{"formula": "PbMnVCl6", "sg": "#163", "xc": "r2SCAN+U+rVV10", "abs(m_spin) on Mn (SOC) [Bohr magnetons]": 4.49, "abs(m_spin) on V (SOC) [Bohr magnetons]": 2.48}
{"formula": "Ti2PtAgAl2", "sg": "#187", "xc": "DFT-r2SCAN", "abs(m_spin) on Ti (SOC) [Bohr magnetons]": 0.65, "total spin magnetic moment with spin-orbit coupling [μB per formula unit]": 1.73}
{"formula": "FeSnOS", "sg": "P4/nmm", "xc": "DFT-r2SCAN", "abs(m_spin) on Fe (SOC) [Bohr magnetons]": 3.39}
{"formula": "Nb2Co2Pt", "sg": "#127", "xc": "DFT-r2SCAN", "abs(m_spin) on Co (SOC) [Bohr magnetons]": 0.69}
{"formula": "AgPbMn2Cl8", "sg": "#2", "xc": "r2SCAN+U+rVV10", "abs(m_spin) on Ag (SOC) [Bohr magnetons]": 0.21, "abs(m_spin) on Mn (SOC) [Bohr magnetons]": 4.35, "total spin magnetic moment with spin-orbit coupling [μB per formula unit]": 9.00}
{"formula": "Cs2SnVCl6", "sg": "#225", "xc": "r2SCAN+U+rVV10", "abs(m_spin) on V (SOC) [Bohr magnetons]": 2.50}
{"formula": "MnNpO4(OH)2", "sg": "#2", "xc": "DFT-r2SCAN", "abs(m_spin) on Mn (SOC) [Bohr magnetons]": 3.12, "abs(m_spin) on Np (SOC) [Bohr magnetons]": 0.31, "total spin magnetic moment with spin-orbit coupling [μB per formula unit]": 3.97}
{"formula": "LiUSiO5", "sg": "#15", "xc": "r2SCAN+U", "abs(m_spin) on U (SOC) [Bohr magnetons]": 0.84}
{"formula": "MnNiAu", "sg": "Imm2", "xc": "DFT-r2SCAN", "abs(m_spin) on Mn (SOC) [Bohr magnetons]": 3.85, "abs(m_spin) on Ni (SOC) [Bohr magnetons]": 0.65}
{"formula": "BaCaMnTe3", "sg": "#63", "xc": "r2SCAN+rVV10", "abs(m_spin) on Mn (SOC) [Bohr magnetons]": 4.28}
{"formula": "CuIn2PuO8", "sg": "#2", "xc": "r2SCAN+U", "abs(m_spin) on Pu (SOC) [Bohr magnetons]": 0.94}
{"formula": "Na3Pa2NpTe6", "sg": "#12", "xc": "r2SCAN+rVV10", "abs(m_spin) on Pa (SOC) [Bohr magnetons]": 1.33, "abs(m_spin) on Np (SOC) [Bohr magnetons]": 3.75}
{"formula": "KFeNbTe3", "sg": "P21/m", "xc": "r2SCAN+rVV10", "abs(m_spin) on Fe (SOC) [Bohr magnetons]": 2.94, "abs(m_spin) on Nb (SOC) [Bohr magnetons]": 0.69, "total spin magnetic moment with spin-orbit coupling [μB per formula unit]": 2.00}
{"formula": "Cr2IrPt", "sg": "#25", "xc": "DFT-r2SCAN", "abs(m_spin) on Cr (SOC) [Bohr magnetons]": 2.78}
{"formula": "PbAcCu2F8", "sg": "#82", "xc": "r2SCAN+U", "abs(m_spin) on Cu (SOC) [Bohr magnetons]": 0.42, "total spin magnetic moment with spin-orbit coupling [μB per formula unit]": 0.99}
{"formula": "Bi2NiAlO6", "sg": "#146", "xc": "r2SCAN+U", "abs(m_spin) on Ni (SOC) [Bohr magnetons]": 1.70}
{"formula": "Rb3PuF7", "sg": "#8", "xc": "DFT-r2SCAN", "abs(m_spin) on Pu (SOC) [Bohr magnetons]": 3.38, "total spin magnetic moment with spin-orbit coupling [μB per formula unit]": 3.85}
{"formula": "Tl2Mn2Cl7", "sg": "#12", "xc": "r2SCAN+U+rVV10", "abs(m_spin) on Mn (SOC) [Bohr magnetons]": 4.09}
{"formula": "WP4O12", "sg": "C2/m", "xc": "r2SCAN+U", "abs(m_spin) on W (SOC) [Bohr magnetons]": 0.92}
{"formula": "PuAgGa", "sg": "#187", "xc": "DFT-r2SCAN", "abs(m_spin) on Pu (SOC) [Bohr magnetons]": 4.90, "total spin magnetic moment with spin-orbit coupling [μB per formula unit]": 5.30}
{"formula": "Ta2CrPt9", "sg": "#123", "xc": "DFT-r2SCAN", "abs(m_spin) on Cr (SOC) [Bohr magnetons]": 3.60, "total spin magnetic moment with spin-orbit coupling [μB per formula unit]": 4.23}
{"formula": "NpVF6", "sg": "#225", "xc": "r2SCAN+U", "abs(m_spin) on Np (SOC) [Bohr magnetons]": 2.56, "abs(m_spin) on V (SOC) [Bohr magnetons]": 2.19, "total spin magnetic moment with spin-orbit coupling [μB per formula unit]": 5.87}
{"formula": "Na4Pt3RhO8", "sg": "#12", "xc": "DFT-r2SCAN", "abs(m_spin) on Rh (SOC) [Bohr magnetons]": 0.37}
{"formula": "filled skutterudite EuFe4Sb12", "xc": "DFT-r2SCAN", "abs(m_spin) on Eu (SOC) [Bohr magnetons]": 6.85, "abs(m_spin) on Fe (SOC) [Bohr magnetons]": 1.40}